Simulation summary

TaI adsorbed on the Si-terminated TaSi2(10-12) surface precovered with 15.7 Si atoms/nm² (1.53 nm² surface supercell) was studied in rev-vdW-DF2 (remark: the surface itself rearranges; the layer rearranges into a lower form than its reference; the layer is metastable), where its shortest Ta–Si bond length between adsorbate and surface equals 2.51 Å, its shortest Ta_ads–Ta_surf distance equals 3.15 Å and its Ta–I bond length in the adsorbate equals 2.71 Å.